Computed values

Compound & Symmetry & Case & Method & Result & measured \\
\hline
Ta2VC3 & #139 & neutral vacancy on the C sublattice (v(C)) (next to 5 Ta and 1 V), 30-atom cell & DFT-r2SCAN & mean density of states in a window of roughly ±0.4 eV centred on E_F 0.437 states/eV per atom & - \\
Na3PaF8 & #139 & neutral He in an interstitial position (He(i)), 24-atom cell & DFT-PBEsol & calculated max. energy gap near E_F 4.471 eV; calculated ε(lowest unoccupied) − ε(highest occupied) 4.471 eV & - \\
TiNbSi2(100) & #71 & 5.4 Å film & PET-MAD-S 1.6 (machine-learned potential) & surface energy γ 1.96 J m⁻² & - \\
PbBr2 & #64 & 2D sheet, 4 layers & HSE06@PBE & calculated energy gap 3.36 eV & bulk PbBr2 (Pnma): band gap = 4.23 eV (from exciton spectrum) \\
CdHgSTe(11-20) & #160 & 8.7 Å film & DFT-PBEsol & ionisation energy 5.39 eV & - \\
InBr(010) & #63 & 18.1 Å film & DFT-r2SCAN & electron affinity χ 3.22 eV & - \\
PtNiSi2 & #31 & - & DFT (LDA) & cell volume per atom 13.2 Å³ per atom & - \\
W2Ti2C3Si & #164 & Nb-for-W substitution (Nb(W)) (3-fold site), 25% Nb & rev-vdW-DF2 & mean density of states in a window of roughly ±0.4 eV centred on E_F 0.386 states/eV per atom & - \\